Computed values

Compound & System & Theory & Remark & Result \\
\hline
the gas-phase protolysis TaH2(CH3O)Cp2 + CH3OH → TaH(CH3O)2Cp2 + H2 & - & ωB97M-V//ωB97X-D3(BJ) & this method missed its lab check on transition metals' reaction enthalpies & enthalpy change of the reaction at 298 K -46.9 kJ mol⁻¹; reaction Gibbs energy Δ$_r$G at 100 °C and 1 bar -27.3 kJ mol⁻¹; reaction Gibbs energy Δ$_r$G at 200 °C and 1 bar -22.2 kJ mol⁻¹; reaction Gibbs energy Δ$_r$G at 300 °C and 1 bar -17.4 kJ mol⁻¹; reaction Gibbs energy Δ$_r$G at 400 °C and 1 bar -12.8 kJ mol⁻¹ \\
gas-phase ligand exchange TaH3Cp2 + AlCl3 → TaH2Cp2Cl + AlHCl2 & - & PBE0-D3(BJ)//ωB97X-D3(BJ) & not checked against measurements & enthalpy change of the reaction at 298 K 60.5 kJ mol⁻¹ \\
silyl-transfer reaction RhCl3 + Si2Cl6 → Rh(SiCl3)Cl2 + SiCl4 in the gas phase & - & ωB97M-V//ωB97X-D3(BJ) & not checked against measurements; a ground state's spin is unsure & enthalpy change of the reaction at 298 K -185.1 kJ mol⁻¹; reaction Gibbs energy Δ$_r$G at 100 °C and 1 bar -183.1 kJ mol⁻¹; reaction Gibbs energy Δ$_r$G at 200 °C and 1 bar -183.0 kJ mol⁻¹; reaction Gibbs energy Δ$_r$G at 300 °C and 1 bar -183.1 kJ mol⁻¹; reaction Gibbs energy Δ$_r$G at 400 °C and 1 bar -183.2 kJ mol⁻¹ \\
gas-phase ligand exchange between SiCl(CH$_2$CH$_3$)(CH$_3$)$_2$ and Zn(C$_2$H$_5$)$_2$ to form SiCl(CH$_2$CH$_3$)$_2$(CH$_3$) and Zn(C$_2$H$_5$)(CH$_3$) & - & r2SCAN-D4//ωB97X-D3(BJ) & not checked against measurements & enthalpy change of the reaction at 298 K -9.0 kJ mol⁻¹ \\
gas-phase proton-transfer reaction Al(CH$_3$)$_2$Cl + H$_2$O$_2$ → Al(CH$_3$)(OOH)Cl + CH$_4$ & - & CCSD(T)//ωB97X-D3(BJ) & - & enthalpy change of the reaction at 298 K -156.4 kJ mol⁻¹ \\
gas-phase abstraction Rh(EtCp)(CO)2 + Cl → Rh(cyclo[C(CH2CH2)CHCHCHCH])(CO)2 + HCl & - & PBE0-D3(BJ)//ωB97X-D3(BJ) & the same calculation in ωB97M-V missed its lab check on transition metals' reaction enthalpies & enthalpy change of the reaction at 298 K -13.9 kJ mol⁻¹ \\
the gas-phase silylation Ti(CH3)2Cp2 + SiH4 → Ti(SiH3)(CH3)Cp2 + CH4 & - & ωB97M-V//ωB97X-D3(BJ) & not checked against measurements & enthalpy change of the reaction at 298 K -64.1 kJ mol⁻¹; reaction Gibbs energy Δ$_r$G at 100 °C and 1 bar -62.2 kJ mol⁻¹; reaction Gibbs energy Δ$_r$G at 200 °C and 1 bar -61.6 kJ mol⁻¹; reaction Gibbs energy Δ$_r$G at 300 °C and 1 bar -60.9 kJ mol⁻¹; reaction Gibbs energy Δ$_r$G at 400 °C and 1 bar -60.2 kJ mol⁻¹ \\
gas-phase reaction of Pt(PF$_3$)$_3$ with CH$_3$CH$_2$I giving the oxidative-addition product Pt(C$_2$H$_5$)I(PF$_3$)$_3$ & - & PBE0-D3(BJ)//ωB97X-D3(BJ) & the same calculation in ωB97M-V missed its lab check on transition metals' reaction enthalpies; the path may end in a higher isomer of the product & enthalpy change of the reaction at 298 K -50.7 kJ mol⁻¹ \\
gas-phase protolysis MnCp2 + CH3C(O)OH → Mn(CH3C(O)O)Cp + CpH & - & ωB97M-V//ωB97X-D3(BJ) & this method missed its lab check on transition metals' reaction enthalpies; a ground state's spin is unsure & enthalpy change of the reaction at 298 K -32.1 kJ mol⁻¹; reaction Gibbs energy Δ$_r$G at 100 °C and 1 bar -36.9 kJ mol⁻¹; reaction Gibbs energy Δ$_r$G at 200 °C and 1 bar -38.2 kJ mol⁻¹; reaction Gibbs energy Δ$_r$G at 300 °C and 1 bar -39.4 kJ mol⁻¹; reaction Gibbs energy Δ$_r$G at 400 °C and 1 bar -40.6 kJ mol⁻¹ \\
gas-phase ligand exchange between NiHCl and BH$_3$ to form NiH$_2$ and BH$_2$Cl & - & CCSD(T)//ωB97X-D3(BJ) & not checked against measurements; a large T1 diagnostic; a ground state's spin is unsure & enthalpy change of the reaction at 298 K 57.5 kJ mol⁻¹ \\
gas-phase abstraction by atomic Cl from Ni(tmeda)Cl$_2$, giving Ni(CH$_3$N(CH$_2$)CH$_2$CH$_2$N(CH$_3$)CH$_3$)Cl$_2$ and HCl & tmeda: tetramethylethylenediamine & PBE0-D3(BJ)//ωB97X-D3(BJ) & the same calculation in ωB97M-V missed its lab check on transition metals' reaction enthalpies; spin-contaminated & enthalpy change of the reaction at 298 K -91.4 kJ mol⁻¹ \\
the gas-phase protolysis HfHF3 + H2 → HfH2F2 + HF & - & PBE0-D3(BJ)//ωB97X-D3(BJ) & the same calculation in ωB97M-V missed its lab check on transition metals' reaction enthalpies & enthalpy change of the reaction at 298 K 214.3 kJ mol⁻¹ \\
the gas-phase reaction Ru(cyclo[CHCHCHCHN])(EtCp) + Si(OH)3(Si(OH)3) → Ru(cyclo[CHCHCHCHN])(Si(OH)3) + Si(OH)3(cyclo[C(CH2CH3)CHCHCHCH]) & second reactant: a molecular model of an oxygen vacancy, which is an Si-Si bond; surface modeled: silica & PW6B95-D3(BJ)//ωB97X-D3(BJ) & not checked against measurements; the new group bends back onto the metal, which a surface may not allow & enthalpy change of the reaction at 298 K 292.3 kJ mol⁻¹ \\
vapor-phase conversion of GaF$_3$ and GeH$_3$ into GaF$_2$ and GeH$_3$F by an abstraction mechanism & - & ωB97M-V//ωB97X-D3(BJ) & - & enthalpy change of the reaction at 298 K -22.9 kJ mol⁻¹; reaction Gibbs energy Δ$_r$G at 100 °C and 1 bar -26.2 kJ mol⁻¹; reaction Gibbs energy Δ$_r$G at 200 °C and 1 bar -26.9 kJ mol⁻¹; reaction Gibbs energy Δ$_r$G at 300 °C and 1 bar -27.5 kJ mol⁻¹; reaction Gibbs energy Δ$_r$G at 400 °C and 1 bar -28.1 kJ mol⁻¹ \\
Ta(CH$_3$)$_3$Cl$_2$ + SiF$_2$ → Ta(SiF$_2$CH$_3$)(CH$_3$)$_2$Cl$_2$ (insertion, gas phase) & - & ωB97M-V//ωB97X-D3(BJ) & this method missed its lab check on transition metals' reaction enthalpies & enthalpy change of the reaction at 298 K -131.7 kJ mol⁻¹; reaction Gibbs energy Δ$_r$G at 100 °C and 1 bar -70.6 kJ mol⁻¹; reaction Gibbs energy Δ$_r$G at 200 °C and 1 bar -54.2 kJ mol⁻¹; reaction Gibbs energy Δ$_r$G at 300 °C and 1 bar -38.0 kJ mol⁻¹; reaction Gibbs energy Δ$_r$G at 400 °C and 1 bar -22.0 kJ mol⁻¹ \\
the gas-phase abstraction WOF4 + SiCl3 → WOF3 + SiCl3F & - & r2SCAN-D4//ωB97X-D3(BJ) & the same calculation in ωB97M-V missed its lab check on transition metals' reaction enthalpies; strong spin-orbit coupling is left out & enthalpy change of the reaction at 298 K -72.5 kJ mol⁻¹ \\